Relaxed structures from a DFT study of these cases:
- interstitial O in AuAl (P21/m)
- interstitial O next to a vacancy of Al in AuAl (P21/m)
- off-center O on Au's site in AuAl (P21/m)
- O at a vacancy of Au near Au on Al's site in AuAl (P21/m)

They can include metastable forms and reference structures, such as a clean host or a free molecule. Learned potentials proposed many of the starting structures, and made any amorphous part.

A periodic cell (Al120Au119O), relaxed in r2SCAN:
240
Lattice="-5.8495 10.2845 -12.6805 5.8495 10.2845 12.6805 12.8921 10.2845 -6.3193" pbc="T T T"
Au 1.782 16.27 -15.8
Au 5.75 17.949 -15.837
Au 8.099 19.712 -15.816
Al 3.374 17.988 -14.718
Al 6.36 16.255 -13.772
Al 6.362 19.712 -13.806
Au 2.447 16.283 -12.781
Au 8.772 16.27 -12.767
Au 8.772 19.712 -12.779
Au 8.772 23.154 -12.767
Au 4.851 18.002 -12.558
Au 4.843 14.541 -12.532
Au -1.487 14.563 -12.538
Al 7.264 14.542 -11.505
Al 0.937 14.566 -11.528
Al 7.262 17.996 -11.528
Al 7.262 21.428 -11.528
Al -2.422 12.849 -10.632
Al 3.943 12.81 -10.599
Al 3.922 16.274 -10.632
Al 10.243 16.272 -10.61
Al 3.915 19.712 -10.629
Al 10.235 19.712 -10.619
Al 10.243 23.152 -10.61
Al 10.176 26.616 -10.587
Au 5.545 11.024 -9.509
Au -0.835 11.138 -9.517
Au 7.852 12.737 -9.455
Au 1.546 12.841 -9.483
Au -0.823 14.565 -9.53
Au 5.51 14.559 -9.506
Au 1.548 16.293 -9.494
Au 7.867 16.281 -9.472
Au 5.5 17.988 -9.524
Au 7.871 19.712 -9.478
Au 5.5 21.435 -9.524
Au 7.867 23.143 -9.472
Al -3.206 7.711 -8.379
Al -3.206 11.144 -8.379
Al 3.142 11.123 -8.375
Al 9.414 14.539 -8.376
Al 3.131 14.565 -8.388
Al 3.141 17.999 -8.371
Al 9.46 17.993 -8.368
Al 9.46 21.431 -8.368
Al 9.414 24.885 -8.376
Al -0.214 9.427 -7.463
Al 6.195 9.427 -7.497
Al 6.087 12.809 -7.488
Al -0.225 12.87 -7.47
Al -0.203 16.285 -7.488
Al 6.111 16.288 -7.458
Al 6.108 19.712 -7.474
Al 6.111 23.136 -7.458
Au 8.516 12.84 -6.465
Au 2.193 12.86 -6.46
Au 2.21 16.281 -6.462
Au 8.527 19.712 -6.457
Au 2.188 9.427 -6.44
Au 8.523 16.291 -6.436
Au 2.191 19.712 -6.437
Au 8.523 23.133 -6.436
Au 8.457 9.427 -6.26
Au 10.899 11.107 -6.276
Au 10.899 28.317 -6.276
Au -1.729 7.711 -6.224
Au 4.586 7.74 -6.209
Au -1.729 11.144 -6.224
Au 4.586 11.115 -6.209
Au -1.724 14.596 -6.207
Au 4.602 14.56 -6.227
Au 10.912 14.569 -6.222
Au 4.6 18.004 -6.205
Au 10.927 17.993 -6.204
Au 4.6 21.42 -6.205
Au 10.927 21.431 -6.204
Au 10.912 24.855 -6.222
Al 6.962 7.641 -5.164
Al 0.684 7.703 -5.2
Al 13.313 11.136 -5.19
Al 0.684 11.152 -5.2
Al 6.962 11.214 -5.164
Al 0.686 14.579 -5.199
Al 7.016 14.551 -5.209
Al 13.331 14.563 -5.192
Al 0.697 17.972 -5.189
Al 7.017 18.008 -5.187
Al 13.338 18.025 -5.169
Al 7.017 21.416 -5.187
Al 13.338 21.399 -5.169
Al 7.016 24.873 -5.209
Al 13.331 24.861 -5.192
Al 13.313 28.288 -5.19
Al 3.657 6.002 -4.299
Al 3.671 9.427 -4.273
Al 9.985 12.842 -4.313
Al 3.657 12.853 -4.299
Al 3.676 16.266 -4.295
Al 10.001 16.273 -4.282
Al 3.685 19.712 -4.282
Al 9.983 19.712 -4.286
Al 10.001 23.151 -4.282
Al 9.985 26.582 -4.313
Al 10.098 9.427 -4.244
Au -1.096 4.244 -3.19
Au -1.069 7.715 -3.19
Au 1.295 9.427 -3.151
Au 7.659 9.427 -3.21
Au -1.069 11.139 -3.19
Au 11.6 11.191 -3.156
Au -1.096 14.611 -3.19
Au 5.261 14.556 -3.187
Au 11.582 14.551 -3.178
Au 13.964 16.281 -3.158
Au -1.034 17.937 -3.177
Au 5.261 17.983 -3.18
Au 11.577 18 -3.177
Au 1.316 19.712 -3.166
Au 5.261 21.441 -3.18
Au 11.577 21.424 -3.177
Au 13.964 23.143 -3.158
Au 11.582 24.872 -3.178
Au 1.288 5.979 -3.146
Au 5.248 7.703 -3.15
Au 5.248 11.152 -3.15
Au 1.288 12.876 -3.146
Au 7.631 12.869 -3.119
Au 13.962 12.865 -3.128
Au 1.329 16.243 -3.137
Au 7.631 16.265 -3.145
Au 7.623 19.712 -3.132
Au 13.952 19.712 -3.065
Au 7.631 23.158 -3.145
Au 13.962 26.559 -3.128
Al 2.913 4.306 -2.018
Al 2.866 7.702 -2.038
Al 2.866 11.153 -2.038
Al 9.223 11.151 -2.037
Al 2.913 14.548 -2.018
Al 9.232 14.575 -2.016
Al 2.887 17.99 -2.044
Al 9.209 17.985 -2.035
Al 2.887 21.434 -2.044
Al 9.209 21.439 -2.035
Al 9.232 24.848 -2.016
Al 5.915 9.427 -1.166
Al -0.437 19.712 -1.181
Al -0.459 2.572 -1.127
Al -0.459 5.995 -1.144
Al 5.877 5.984 -1.111
Al -0.457 9.427 -1.133
Al -0.459 12.86 -1.144
Al 5.877 12.871 -1.111
Al 12.209 12.884 -1.092
Al -0.459 16.283 -1.127
Al 5.878 16.28 -1.128
Al 12.211 16.288 -1.138
Al 5.861 19.712 -1.133
Al 12.178 19.712 -1.1
Al 5.878 23.144 -1.128
Al 12.211 23.136 -1.138
Au 1.954 2.562 -0.112
Au 1.958 6.01 -0.093
Au 1.961 9.427 -0.124
Au 8.31 9.427 -0.13
Au 1.958 12.845 -0.093
Au 8.297 12.857 -0.101
Au 1.954 16.293 -0.112
Au 8.288 16.29 -0.084
Au 14.618 16.266 -0.129
Au 1.953 19.712 -0.116
Au 8.281 19.712 -0.126
Au 8.288 23.134 -0.084
Au 14.618 23.158 -0.129
Au 14.583 19.712 -0.028
Au 4.374 7.732 0.103
Au 4.374 11.123 0.103
Au 10.7 11.138 0.122
Au 4.362 14.576 0.143
Au 10.693 14.598 0.149
Au 4.355 17.997 0.121
Au 10.684 17.983 0.126
Au 4.355 21.427 0.121
Au 10.684 21.441 0.126
Al 6.786 7.732 1.137
Al 6.786 11.123 1.137
Al 6.767 18.009 1.145
Al 6.767 21.415 1.145
Al 6.787 14.573 1.153
Al 13.114 14.597 1.175
Al 13.103 17.984 1.163
Al 13.103 21.439 1.163
Al 3.454 6.016 2.047
Al 3.41 9.427 2.04
Al 3.454 12.839 2.047
Al 9.771 12.865 2.049
Al 3.428 16.29 2.049
Al 3.424 19.712 2.046
Al 9.742 19.712 2.033
Al 16.21 19.712 2.008
Al 9.792 16.329 2.082
Al 16.025 23.093 2.093
Au 5.025 7.737 3.15
Au 7.403 9.427 3.205
Au 5.025 11.117 3.15
Au 7.397 12.847 3.186
Au 5.027 14.574 3.151
Au 11.36 14.58 3.175
Au 7.395 16.298 3.198
Au 13.701 16.402 3.226
Au 5.014 18.002 3.163
Au 11.394 18.115 3.172
Au 7.385 19.712 3.201
O 15.028 19.712 3.362
Al 2.667 4.284 4.292
Al 2.66 7.713 4.307
Al 2.66 11.141 4.307
Al 8.991 11.141 4.31
Al 2.667 14.571 4.292
Al 8.981 14.574 4.293
Al 8.992 18.017 4.306
Al 15.161 18.189 4.312
Al 15.161 21.235 4.312
Al 5.625 9.427 5.228
Al 5.646 12.855 5.192
Al 5.625 16.27 5.21
Al 11.937 16.33 5.192
Au 8.059 12.858 6.218
Au 8.043 16.279 6.221
Au 14.366 16.3 6.215
Au 4.119 7.685 6.465
Au 4.119 11.17 6.465
Au 4.125 14.544 6.473
Au 10.451 14.579 6.454
Al 6.546 11.167 7.491
Al 6.536 14.56 7.482
Al 9.525 12.874 8.385
Au 4.815 11.202 9.504
Au 7.179 12.897 9.544
Au 11.111 14.584 9.494

A periodic cell (Al119Au120O), relaxed in r2SCAN:
240
Lattice="-5.8495 10.2845 -12.6805 5.8495 10.2845 12.6805 12.8921 10.2845 -6.3193" pbc="T T T"
Au 8.138 19.719 -15.852
Au 1.752 16.251 -15.807
Au 5.706 17.993 -15.825
Al 3.321 17.986 -14.706
Al 6.351 16.265 -13.801
Al 6.376 19.714 -13.846
Au 2.429 16.287 -12.756
Au 8.761 16.272 -12.768
Au 8.783 19.72 -12.813
Au 8.767 23.138 -12.766
Au -1.504 14.545 -12.568
Au 4.841 18.011 -12.579
Au 4.836 14.568 -12.531
Al 7.252 18.022 -11.557
Al 0.919 14.546 -11.543
Al 7.256 14.543 -11.515
Al 7.249 21.407 -11.537
Al -2.439 12.84 -10.666
Al 3.916 12.842 -10.617
Al 3.934 16.307 -10.625
Al 10.262 16.266 -10.624
Al 3.883 19.712 -10.636
Al 10.246 19.704 -10.637
Al 10.236 23.144 -10.615
Al 10.239 26.592 -10.599
Al -2.244 9.407 -10.516
Au 5.489 11.111 -9.507
Au -0.802 11.218 -9.492
Au 1.562 12.863 -9.476
Au -0.832 14.542 -9.531
Au 5.504 14.571 -9.523
Au 1.548 16.285 -9.523
Au 7.868 16.313 -9.513
Au 5.499 18.029 -9.53
Au 7.881 19.702 -9.483
Au 5.497 21.392 -9.516
Au 7.86 23.125 -9.484
Au 7.849 12.805 -9.439
Al -3.216 7.683 -8.377
Al 3.122 11.131 -8.36
Al -3.187 11.166 -8.382
Al 3.147 14.577 -8.385
Al 9.42 14.569 -8.394
Al 3.142 17.999 -8.357
Al 9.472 18 -8.371
Al 9.463 21.417 -8.377
Al 9.44 24.846 -8.368
Al 9.535 11.126 -8.332
Al -0.202 9.435 -7.461
Al 6.05 12.883 -7.452
Al -0.213 16.278 -7.509
Al 6.119 16.302 -7.489
Al 6.09 23.106 -7.473
Al 12.344 26.581 -7.47
Al 6.108 9.43 -7.449
Al -0.202 12.888 -7.44
Al 6.108 19.7 -7.448
Au 2.201 16.261 -6.491
Au 8.546 16.272 -6.476
Au 8.513 23.115 -6.461
Au 2.2 9.426 -6.428
Au 8.501 9.421 -6.428
Au 2.209 12.876 -6.44
Au 8.438 12.926 -6.447
Au 2.167 19.699 -6.357
Au 8.533 19.725 -6.44
Au 10.937 14.507 -6.256
Au -1.716 7.704 -6.241
Au 4.589 7.71 -6.203
Au -1.715 11.148 -6.219
Au 4.585 11.141 -6.2
Au -1.733 14.592 -6.209
Au 4.58 14.633 -6.187
Au 4.6 17.978 -6.189
Au 10.93 18.01 -6.209
Au 4.575 21.399 -6.181
Au 10.935 21.421 -6.213
Au 10.902 24.829 -6.191
Au 10.808 28.196 -6.094
Au 10.74 11.287 -6.038
Al 0.697 7.694 -5.192
Al 7.004 7.696 -5.184
Al 13.21 11.141 -5.193
Al 0.7 11.158 -5.189
Al 7.006 11.161 -5.184
Al 13.334 14.509 -5.219
Al 0.685 14.586 -5.196
Al 6.98 14.619 -5.19
Al 0.668 17.949 -5.248
Al 7.066 17.978 -5.2
Al 13.345 18.001 -5.189
Al 7.008 21.431 -5.189
Al 13.348 21.427 -5.189
Al 6.988 24.806 -5.183
Al 13.356 24.918 -5.22
Al 13.229 28.269 -5.204
Al 3.674 5.971 -4.271
Al 3.676 9.424 -4.272
Al 9.964 9.432 -4.262
Al 3.676 12.884 -4.28
Al 10.02 16.246 -4.319
Al 10.039 19.722 -4.279
Al 9.983 23.138 -4.29
Al 9.953 26.529 -4.26
Al 9.934 12.928 -4.234
Al 3.619 16.378 -4.216
Al 3.698 19.613 -4.243
Au -1.08 4.247 -3.156
Au -1.061 7.706 -3.194
Au 5.249 7.698 -3.171
Au 1.307 9.423 -3.155
Au -1.065 11.146 -3.195
Au 5.25 11.153 -3.171
Au -1.082 14.573 -3.177
Au 5.235 14.621 -3.18
Au 11.602 14.57 -3.167
Au 1.291 16.312 -3.175
Au -1.027 18.019 -3.214
Au 5.376 17.964 -3.225
Au 11.592 17.968 -3.18
Au 7.68 19.744 -3.162
Au 5.264 21.429 -3.185
Au 11.603 21.457 -3.178
Au 13.967 23.162 -3.151
Au 11.583 24.847 -3.183
Au 13.935 26.571 -3.151
Au 1.292 5.962 -3.135
Au 7.598 9.426 -3.134
Au 11.554 11.158 -3.126
Au 1.301 12.884 -3.137
Au 7.596 12.892 -3.114
Au 13.951 12.852 -3.137
Au 7.684 16.23 -3.136
Au 13.964 16.263 -3.144
Au 13.946 19.71 -3.133
Au 7.638 23.144 -3.126
O 2.5 19.747 -2.916
Al 9.223 17.992 -2.057
Al 1.478 18.574 -2.051
Al 2.853 4.238 -2.028
Al 2.876 7.69 -2.037
Al 2.876 11.159 -2.043
Al 9.159 11.157 -2.017
Al 2.873 14.625 -2.037
Al 9.243 14.559 -1.982
Al 2.852 21.285 -2.031
Al 9.245 21.438 -2.023
Al 9.221 24.848 -2.002
Al -0.478 2.398 -1.179
Al -0.448 9.429 -1.152
Al 5.85 16.33 -1.159
Al 5.864 19.674 -1.195
Al -0.463 5.981 -1.125
Al 5.861 5.982 -1.122
Al 5.855 9.424 -1.123
Al -0.452 12.865 -1.132
Al 5.85 12.891 -1.119
Al 12.208 12.874 -1.107
Al 12.207 16.284 -1.113
Al 12.205 19.715 -1.127
Al 5.874 23.112 -1.118
Al 12.187 23.141 -1.127
Au 1.925 16.413 -0.226
Au 1.937 2.487 -0.139
Au 1.952 5.981 -0.1
Au 1.961 9.429 -0.128
Au 8.275 9.428 -0.108
Au 1.96 12.874 -0.106
Au 8.273 12.858 -0.059
Au 8.27 16.323 -0.111
Au 14.612 16.294 -0.085
Au 8.268 19.693 -0.124
Au 14.617 19.709 -0.092
Au 8.291 23.119 -0.095
Au 14.602 23.145 -0.135
Au 4.346 18.014 0.039
Au 4.349 7.701 0.121
Au 10.688 11.13 0.105
Au 4.351 11.152 0.11
Au 4.332 14.622 0.114
Au 10.687 18.009 0.123
Au 4.367 21.386 0.092
Au 10.692 21.41 0.146
Au 10.692 14.578 0.161
Au 2.007 19.711 0.248
Al 6.758 14.612 1.123
Al 6.766 21.402 1.142
Al 6.761 7.735 1.154
Al 6.758 11.116 1.153
Al 13.122 14.584 1.171
Al 6.725 18.012 1.15
Al 13.1 18.011 1.168
Al 13.112 21.425 1.158
Al 3.438 5.979 2.046
Al 3.417 9.429 2.036
Al 3.448 12.88 2.039
Al 3.374 16.338 1.969
Al 9.764 16.308 2.05
Al 16.01 23.173 2.039
Al 9.795 12.838 2.06
Al 9.733 19.7 2.052
Al 16.123 19.719 2.059
Au 5.006 7.717 3.143
Au 5.014 11.141 3.14
Au 7.4 12.867 3.149
Au 5.005 14.626 3.131
Au 11.361 14.586 3.157
Au 7.411 16.277 3.195
Au 13.732 16.325 3.235
Au 5.036 17.9 3.219
Au 11.35 18.019 3.179
Au 7.374 19.706 3.206
Au 13.755 19.721 3.227
Au 7.387 9.424 3.259
Al 2.653 4.275 4.304
Al 2.637 7.706 4.284
Al 2.641 11.145 4.277
Al 8.981 11.136 4.324
Al 2.654 14.596 4.279
Al 9.002 14.576 4.288
Al 8.972 17.998 4.322
Al 15.373 18.027 4.344
Al 5.616 9.428 5.219
Al 5.645 12.872 5.158
Al 5.663 16.237 5.249
Al 11.926 16.267 5.22
Au 8.056 12.891 6.179
Au 14.316 16.228 6.239
Au 8.059 16.258 6.25
Au 4.109 7.701 6.437
Au 4.117 11.166 6.415
Au 4.119 14.544 6.455
Au 10.442 14.535 6.479
Al 6.557 11.189 7.449
Al 6.531 14.538 7.507
Al 9.476 12.805 8.404
Au 4.758 11.232 9.344
Au 7.159 12.761 9.537
Au 11.081 14.517 9.515
Au 5.399 9.617 11.557

A periodic cell (Al119Au120O), relaxed in r2SCAN:
240
Lattice="-5.8495 10.2845 -12.6805 5.8495 10.2845 12.6805 12.8921 10.2845 -6.3193" pbc="T T T"
Au 5.75 18.023 -15.875
Au 1.798 16.32 -15.837
Au 8.131 19.712 -15.812
Al 3.397 18.017 -14.72
Al 6.352 16.296 -13.804
Al 6.366 19.712 -13.801
Au 2.448 16.3 -12.795
Au 8.77 16.271 -12.781
Au 8.77 19.712 -12.781
Au 8.77 23.153 -12.781
Au 4.852 14.569 -12.562
Au 4.848 18.01 -12.546
Al 0.923 14.594 -11.528
Al 7.273 14.55 -11.53
Al 7.261 17.99 -11.525
Al 7.261 21.434 -11.525
Al -2.416 12.864 -10.624
Al 3.866 12.902 -10.648
Al 3.917 16.28 -10.63
Al 10.233 16.272 -10.62
Al 3.899 19.712 -10.61
Al 10.227 19.712 -10.615
Al 10.233 23.152 -10.62
Al 10.274 26.649 -10.625
Au 5.476 11.213 -9.611
Au -0.815 11.144 -9.536
Au 7.899 12.84 -9.494
Au 1.532 12.866 -9.475
Au -0.841 14.587 -9.517
Au 5.504 14.559 -9.522
Au 1.546 16.286 -9.483
Au 7.868 16.273 -9.474
Au 5.496 17.997 -9.51
Au 7.862 19.712 -9.477
Au 5.496 21.427 -9.51
Au 7.868 23.151 -9.474
Al -3.178 7.712 -8.382
Al -3.178 11.142 -8.382
Al 3.152 11.154 -8.396
Al 9.467 14.548 -8.378
Al 3.13 14.577 -8.368
Al 3.129 17.994 -8.364
Al 9.446 17.995 -8.373
Al 9.446 21.429 -8.373
Al 9.467 24.876 -8.378
Al -0.211 9.427 -7.49
Al 6.125 12.817 -7.499
Al -0.229 12.864 -7.471
Al -0.194 16.269 -7.468
Al 6.114 16.268 -7.466
Al 6.121 19.712 -7.461
Al 6.114 23.155 -7.466
Al 6.017 9.427 -7.419
Au 2.198 9.427 -6.472
Au 8.519 9.427 -6.475
Au 2.194 12.846 -6.457
Au 8.54 12.813 -6.47
Au 2.215 16.282 -6.429
Au 8.531 16.274 -6.447
Au 2.193 19.712 -6.434
Au 8.53 19.712 -6.431
Au 8.531 23.15 -6.447
Au 10.942 11.143 -6.272
Au 10.942 28.281 -6.272
Au -1.723 7.719 -6.217
Au 4.582 7.69 -6.2
Au -1.723 11.136 -6.217
Au 4.582 11.165 -6.2
Au 4.62 14.536 -6.226
Au -1.737 14.591 -6.211
Au 10.924 14.561 -6.201
Au 4.607 17.998 -6.216
Au 10.916 17.987 -6.215
Au 4.607 21.426 -6.216
Au 10.916 21.437 -6.215
Au 10.924 24.863 -6.201
Al 0.69 7.722 -5.196
Al 7.007 7.723 -5.197
Al 0.69 11.133 -5.196
Al 7.007 11.132 -5.197
Al 13.356 11.142 -5.196
Al 7.042 14.533 -5.215
Al 0.691 14.552 -5.206
Al 13.345 14.57 -5.165
Al 0.675 18.002 -5.178
Al 7.023 17.988 -5.192
Al 13.313 17.955 -5.192
Al 7.023 21.436 -5.192
Al 13.313 21.469 -5.192
Al 7.042 24.891 -5.215
Al 13.345 24.854 -5.165
Al 13.356 28.282 -5.196
Al 3.66 6.017 -4.284
Al 3.635 9.427 -4.288
Al 10.004 9.427 -4.341
Al 3.66 12.838 -4.284
Al 10.019 12.831 -4.304
Al 3.723 16.264 -4.298
Al 9.999 16.275 -4.281
Al 3.695 19.712 -4.286
Al 10.012 19.712 -4.278
Al 9.999 23.149 -4.281
Al 10.019 26.593 -4.304
Au -1.061 4.28 -3.202
Au -1.08 7.709 -3.192
Au 5.247 7.735 -3.169
Au 7.642 9.427 -3.153
Au -1.08 11.146 -3.192
Au 5.247 11.12 -3.169
Au 11.599 11.116 -3.195
Au 7.647 12.819 -3.157
Au 5.288 14.53 -3.205
Au -1.061 14.574 -3.202
Au 11.587 14.566 -3.159
Au 1.374 16.22 -3.165
Au 5.281 17.993 -3.179
Au 11.592 17.988 -3.16
Au 13.982 19.712 -3.159
Au 5.281 21.431 -3.179
Au 11.592 21.435 -3.16
Au 11.587 24.858 -3.159
Au 1.308 6.012 -3.141
Au 1.28 9.427 -3.126
Au 1.308 12.843 -3.141
Au 13.961 12.847 -3.127
Au 7.632 16.265 -3.149
Au 13.951 16.293 -3.118
Au -0.943 17.922 -3.09
Au 1.347 19.712 -3.144
Au 7.639 19.712 -3.14
Au 13.951 23.131 -3.118
Au 7.632 23.159 -3.149
Au 13.961 26.577 -3.127
Al 2.943 4.321 -2.034
Al 2.876 7.738 -2.008
Al 2.876 11.117 -2.008
Al 9.246 11.122 -2.04
Al 2.943 14.534 -2.034
Al 9.221 14.543 -2.044
Al 2.911 17.978 -2.046
Al 9.201 17.984 -2.031
Al 2.911 21.446 -2.046
Al 9.201 21.44 -2.031
Al 9.221 24.88 -2.044
Al 12.099 19.712 -1.184
Al -0.416 2.618 -1.137
Al -0.458 5.991 -1.144
Al 5.884 6.007 -1.134
Al -0.465 9.427 -1.126
Al 5.887 9.427 -1.122
Al 5.884 12.848 -1.134
Al 12.202 12.844 -1.124
Al -0.458 12.864 -1.144
Al -0.416 16.236 -1.137
Al 5.856 16.242 -1.14
Al 12.231 16.306 -1.079
Al -0.398 19.712 -1.144
Al 5.87 19.712 -1.126
Al 12.231 23.117 -1.079
Al 5.856 23.181 -1.14
Au 1.977 2.586 -0.117
Au 1.961 5.993 -0.117
Au 8.295 9.427 -0.102
Au 8.297 12.84 -0.115
Au 1.961 12.862 -0.117
Au 8.263 16.234 -0.134
Au 1.977 16.269 -0.117
Au 14.61 16.386 -0.06
Au 1.993 19.712 -0.113
Au 8.276 19.712 -0.102
Au 14.61 23.038 -0.06
Au 8.263 23.189 -0.134
Au 1.941 9.427 -0.026
Au 4.368 7.713 0.126
Au 4.368 11.141 0.126
Au 10.697 11.13 0.135
Au 10.701 14.571 0.118
Au 10.645 17.944 0.115
Au 4.371 17.98 0.12
O 13.321 19.712 0.131
Au 4.371 21.444 0.12
Au 10.645 21.48 0.115
Au 4.361 4.316 0.153
Au 4.361 14.539 0.153
Al 6.792 17.97 1.133
Al 13.22 18.202 1.129
Al 13.22 21.222 1.129
Al 6.792 21.454 1.133
Al 6.779 7.72 1.161
Al 6.779 11.135 1.161
Al 6.773 14.545 1.152
Al 13.123 14.589 1.151
Al 9.716 16.238 2.033
Al 3.453 19.712 2.043
Al 9.789 19.712 2.022
Au 15.923 19.712 2.047
Al 3.408 6.028 2.073
Al 3.478 9.427 2.068
Al 3.408 12.827 2.073
Al 9.766 12.859 2.05
Al 3.433 16.275 2.057
Al 16.124 23.06 2.056
Au 11.325 17.927 3.069
Au 5.035 17.996 3.144
Au 5.022 7.704 3.181
Au 7.386 9.427 3.229
Au 5.022 11.15 3.181
Au 7.396 12.854 3.198
Au 5.009 14.553 3.163
Au 11.354 14.58 3.158
Au 7.381 16.273 3.206
Au 13.749 16.299 3.187
Au 7.415 19.712 3.181
Au 13.515 19.712 3.362
Al 15.343 18.091 4.201
Al 15.343 21.332 4.201
Al 2.637 4.305 4.315
Al 8.978 11.146 4.316
Al 2.637 14.55 4.315
Al 8.98 14.563 4.313
Al 9.002 17.986 4.284
Al 2.622 7.771 4.355
Al 2.622 11.084 4.355
Al 5.603 9.427 5.245
Al 5.656 12.871 5.212
Al 5.621 16.275 5.209
Al 11.974 16.322 5.181
Au 8.043 16.293 6.223
Au 14.389 16.327 6.21
Au 8.065 12.857 6.251
Au 4.14 7.679 6.432
Au 4.14 11.176 6.432
Au 4.112 14.549 6.469
Au 10.469 14.604 6.454
Al 6.525 11.137 7.502
Al 6.54 14.587 7.474
Al 9.572 12.876 8.382
Au 7.224 12.919 9.516
Au 11.137 14.609 9.476
Au 4.906 11.217 9.59
